With r2SCAN+rVV10 with independent particles and HSE06's gap, where absorption reaches 1 per μm, we obtain for Ba2HfS4 in I4/mmm (remark: by direct transitions alone, 0.28 eV above the indirect gap) a photon energy at α = 1 × 10⁴ cm⁻¹ of 1.91 eV.